Computed values

| Crystal | Symmetry | System | Theory | Remark | Result |
|---|---|---|---|---|---|
| beta-MoB2 | R-3m | (10-17) surface | r2SCAN meta-GGA | - | surface energy 2.9 J/m^2 |
| Cs12Hg12InSb11Se36(11-2) surface | Cm | - | r2SCAN meta-GGA | perhaps lowered by a distortion | surface energy 0.2 J/m^2 |
| CeFe6Ga6(010) surface | Immm | - | RPBE | - | O adsorption energy (RPBE) -0.85 eV |
| La2Te5(010) surface | Cmcm | - | r²SCAN+rVV10 | - | E_vac − E_F 5.2 eV |
| BaCdSe2 | Pnma | neutral vacant Cd site, Cd-rich chemical potentials | r²SCAN+rVV10 | - | formation energy 2.7 eV |
| La16Pd31PtB32C16 | I-42m | - | r2SCAN meta-GGA | - | mean atomic volume 13 Å³ per atom |
| Ba2NiScPO3 | P4/nmm | - | r²SCAN, harmonic | - | lowest zone-centre optical mode frequency calculated with r2SCAN (negative if imaginary) -20 cm⁻¹; maximum Γ-point phonon frequency ω_max (r²SCAN, no non-analytic term correction) 610 cm⁻¹; r2SCAN minimum phonon frequency ω_min over cell-doubling modes (< 0 if imaginary) -22 cm⁻¹; r²SCAN minimum phonon frequency (negative if imaginary, otherwise set to 0) -22 cm⁻¹; maximum phonon frequency (r2SCAN) 680 cm⁻¹ |
| RbLiZn2O3 | P42/mnm | - | HSE06 hybrid DFT | - | theoretical smallest direct band-gap energy E_g,dir 3.71 eV; theoretical electronic band gap E_g with SOC included 3.70 eV |
| Fe2Ni | Cmcm | - | r2SCAN meta-GGA | - | crystallographic density D_x 8.15 g/cm^3; E_compound − E_competing phases 37 meV atom⁻¹; cohesive energy per atom 4.70 eV/atom; density of states at the Fermi level 0.41 per eV per atom |
| Na2Sn(OH)6 | P-3 | - | the RPA on parting layers (on PBEsol's orbitals, with r²SCAN+rVV10's spacing and relaxation) | - | RPA interlayer binding energy 22.4 meV/Å² |
| Y4CoGa12 | Im-3m | - | revTPSS | - | crystallographic density D_x 6.88 g/cm^3; density of states at the Fermi level 0.29 per eV per atom |
| SrSb2P | C2/m | - | r²SCAN+rVV10 | - | bulk modulus 38 GPa |
| Ti2PdCu2(110) surface | P4/nmm | - | the study of adsorption in HSE06+D4 (starting from r²SCAN's structures) | - | chlorine adsorption energy E_ads at the HSE06-D4 level -2.57 eV |
| CsAgZrTe3(130) surface | Cmcm | - | r²SCAN+rVV10 | - | surface energy 0.4 J/m^2 |
| Zn2SnS4 | I-42m | - | r²SCAN+rVV10 | - | mean atomic volume 22 Å³ per atom |
| MnFeGa2 | P4/mmm | - | r2SCAN meta-GGA | - | magnetic moment per atom 0.2 μB per atom |